DFT results

The reaction O-H* + O-AlMe(OiPr)* → (O)2Al(OiPr)* + CH4 (later ligand exchange; following O-H* + AlMe2(OiPr) → O-AlMe(OiPr)* + CH4; the grafted Al is bonded to one O and one OH of the surface) on amorphous Ta2O5 with a surface OH concentration of 4.7 per nm² (1.27 nm² cell) was studied in r²SCAN+rVV10 (remark: may be largely strain; one patch of a glass that a learned potential made), where its zero-point correction to the reaction energy (to the separated products) equals -0.03 eV.

Within DD-RSH-CAM, a silicon-for-magnesium substitution in ordered Mg0.25Zn0.75Se [P-43m, No. 215] (an ordered alloy) is found to have a highest stable charge of 2 e and a lowest stable charge of 0.00 e.

The etch step (*Ge)GeF3 + H2O(g) → *GeH + GeF3(OH)(g) (H2O breaking the last Ge-Ge back bond; once the site has reacted with 2 F2) on (110)-oriented germanium in which every top surface atom carries one F atom (1.36 nm² cell) was studied in RPBE//r²SCAN+rVV10 (remark: not checked against measurements), where its adsorption energy before reaction (negative if bound) equals 0.05 eV.

Within PBEsol on HSE06 geometries, F on C's site next to Ge on Si's site in 4H-SiC [P63mc] (4H polytype, charge 0, spin 1/2, on the hexagonal site of Si and the quasi-cubic site of C, about C1 symmetry, nucleus: Si with 3 C at 1.83 to 1.85 Å and 1 Si at 2.65 Å, with the most spin) (remark: the isotropic part lacks core polarization) is found to have an isotropic ²⁹Si hyperfine coupling a of -86.6 MHz and an axial ²⁹Si hyperfine coupling b (A∥ = a + 2b) of -46.0 MHz.

Within rev-vdW-DF2, CH3N adsorbed on Pt(111) (remark: this method missed its lab check) is found to have a formation energy (against CH4(g), NH3(g) and H2(g)) of 0.76 eV.

(La, Sb) co-doped rutile TiO2 with 1 La and 1 Sb on Ti sites in 16 formula units (lowest arrangement found, stress-free, space group P1, the ideal rutile cell's axes a ≤ b, single domain at 0 K and fixed strain) was studied in GGA-PBEsol (remark: the same calculation in r2SCAN+rVV10 missed its lab check; the rutile cell is partly reconstructed; the rutile cell can't hold a distortion that may lower it; functionals disagree over twofold along one direction; the cell is polar, so this may be a frozen ferroelectric's response; undoped rutile TiO2 comes out much too soft), where its lowest principal static permittivity equals 79.8, its middle principal static permittivity equals 114 and its highest principal static permittivity equals 146.

the oxidation of the Ge–Si bond in the SiGe cluster model Ge(OH)3-SiH3 by H2SO5 in aqueous solution (3 further explicit waters, etchant at 1 mol/L, its parts already together, multistep oxidation) was studied in r²SCAN-D4/SMD//B3LYP-D4 (remark: this method missed its lab check; the change with temperature is unreliable; ωB97M-V's barriers for Ge and SiGe are far above those from measured etch rates), where its log10 of the Eyring rate per bond in s⁻¹ (80 °C, 1 mol/L of preassociated etchant) equals 2.3 and its log10 of the Eyring rate per bond in s⁻¹ (130 °C, 1 mol/L of preassociated etchant) equals 2.3.

A ruthenium-for-dysprosium substitution in bixbyite Dy2O3 (on the 8a site with 6 O neighbours at a mean 2.28 Å) was studied in r²SCAN with HSE06 band edges (remark: not converged with the cell's size; less sure for a partly filled d or f shell; a charge may not be stable; an unsure finite-size correction; the carriers may be the host's own; the host's gap may be too narrow), where its transition level above valence band (+4/+3) equals 0.03 eV and its transition level below conduction band (+4/+3) equals 5.42 eV.

Within r²SCAN+rVV10, one H2O molecule in amorphous LaAlO3 (remark: not checked against measurements; a learned potential made the glass; for the intact gas, which may also react with the glass; in some cells a lower site may be missing, or a structure isn't fully relaxed) is found to have a solution energy at the lowest site (from the free gas, negative if bound, median over 5 cells) of -1.06 eV and a solution energy at the lowest site with zero-point energy (from the free gas, negative if bound, median over 5 cells) of -0.95 eV.

initially clean Pd(111) after adsorption of 1.3 O atoms per nm² (0.79 nm² cell) was studied in r²SCAN+rVV10 (remark: its electronic state is in doubt; r2SCAN+rVV10's magnetism here may be an artefact), where its mean Bader charge (added O bonded to 3 Pd, in an fcc hollow) equals -0.74 e and its mean O-Pd bond length (added O bonded to 3 Pd, in an fcc hollow) equals 1.978 Å.

Tc on Si's site in α-quartz SiO2 [P3221] (charge 0, spin 1/2, about C2 symmetry, nucleus: Si with 4 O at 1.61 to 1.62 Å, 3.16 Å from the atom with the most spin, mean of 2 alike) was studied in HSE (remark: the ground state is unsure), where its net spin on the atom (in its Voronoi cell) equals 0.005 electrons, its net s spin on the atom (in its PAW sphere) equals 0.002 electrons, its net p spin on the atom (in its PAW sphere) equals 0.003 electrons and its net d spin on the atom (in its PAW sphere) equals 0.001 electrons.

Within rev-vdW-DF2, Re_3 on clean β-Si3N4(0001) (unreacted with the surface) (remark: the same calculation in r2SCAN+rVV10 missed its lab check; the surface is metastable, as it has a lower form) is found to have an energy of the heaped or upright form less the flat-lying form of 1.49 eV.